DFT results

At the r²SCAN+rVV10 level, cubic zinc-blende AlN with 16.7% of the cations substituted by Be and 16.7% by Ti (cell and ions relaxed to zero stress, single Al32Be8Ti8N48 SQS cell) shows an effective coordination number of Al of 4.0, an average bond length lav of Al of 1.887 Å, an effective coordination number of Ti of 4.0, an average bond length lav of Ti of 1.910 Å, an effective coordination number of Be of 3.8 and an average bond length lav of Be of 1.814 Å.
According to r²SCAN+rVV10, layered hexagonal (held flat) Al0.67Sc0.33N with As on 4.17% of the anion sites (stress-free, one quasi-random Al32Sc16N46As2 cell) has an effective coordination number of Al of 4.4, an average bond length lav of Al of 1.977 Å, an effective coordination number of Sc of 4.7, an average bond length lav of Sc of 2.137 Å, an effective coordination number of N of 4.5 and an average bond length lav of N of 2.016 Å.
According to r²SCAN+rVV10, (Ca, O)-codoped zb-Al0.75Sc0.25N (Ca on 4.17% of cation sites, O on 4.17% of anion sites) (cell and ions relaxed to zero stress, single Al34Sc12Ca2N46O2 SQS cell) has an effective coordination number of Al of 4.0, an average bond length lav of Al of 1.906 Å, an effective coordination number of Sc of 4.0, an average bond length lav of Sc of 2.069 Å, an effective coordination number of Ca of 4.0 and an average bond length lav of Ca of 2.231 Å.
At the r²SCAN+rVV10 level, orthorhombic antipolar HfO2 (space group No. 61, Pbca) containing aluminum on 12.5% of its cation sites and charge-balancing oxygen vacancies on 3.12% of its O sites (εxx = εyy = +2% referred to the polar phase's (001) plane, this phase's own lowest-energy orientation, one SQS realization, Hf28Al4O62) shows an effective coordination number of Al of 5.1, an average bond length lav of Al of 1.942 Å, an effective coordination number of Hf of 6.5, an average bond length lav of Hf of 2.134 Å, an effective coordination number of O of 3.3 and an average bond length lav of O of 2.105 Å.
At the r²SCAN+rVV10 level, AlN with dual cation substitution by Mg (8.33%) and Hf (8.33%) in the layered-hexagonal (h-BN-type) phase, layers held planar (wz (0001) in-plane lattice, ε∥ = 0%, 1 SQS, Al40Mg4Hf4N48) shows an effective coordination number of Al of 3.5, an average bond length lav of Al of 1.836 Å, an effective coordination number of Mg of 4.1, an average bond length lav of Mg of 1.987 Å, an effective coordination number of Hf of 4.3 and an average bond length lav of Hf of 2.012 Å.